Calculated properties

- zincblende Si$_{0.5}$Ge$_{0.5}$, boron-for-silicon substitution next to a silicon monovacancy (BSi–VSi), an ordered alloy, charge -1, Cs symmetry, local vibrational mode: the 2nd highest of 3: r²SCAN (remark: a nearby empty level may soften the modes too much; another spin is lower in r2SCAN) harmonic wavenumber ν̃ 550 1/cm, harmonic vibrational frequency (64-site supercell, single k-point) 549 1/cm, harmonic local-mode frequency with boron-10 substituted for the defect's boron-11 atom 574 1/cm
- amorphous In-Ga-Zn oxide (In:Ga:Zn = 4:1:1), O atom (bonded to 3 In and 1 Ga at 2.03 to 2.39 Å), defect-free, quenched sample 4: HSE06 on r2SCAN geometries (remark: such values missed their lab check; a learned potential made the glass) electric quadrupole coupling constant C_Q of the O-17 nucleus 1.61 MHz
- I atom transfer from adsorbed TaI$_{5}$ to the Si-terminated TaSi$_{2}$(10$\bar{1}$2) surface, leaving TaI$_{4}$*: harmonic transition-state theory on rev-vdW-DF2 (remark: this method missed its lab check on barriers; the saddle has no imaginary mode on a rigid slab; the saddle is mainly another motion than the bond's breaking; further bonds break past the saddle) log10 of the rate constant of the forward reaction in s⁻¹ at 200 °C 11.0, log10 of the rate constant of the forward reaction in s⁻¹ at 300 °C 11.3, log10 of the rate constant of the forward reaction in s⁻¹ at 400 °C 11.5, log10 γ at 300 °C, γ = reaction probability per gas-surface collision 0.0
- electron-attachment-induced fragmentation of vapor-phase AsOI into AsO⁻ and neutral I: CCSD(T)//ωB97X-D3(BJ) (remark: not checked against measurements) E$_{th}$ (thermochemical, 0 K) 0.86 eV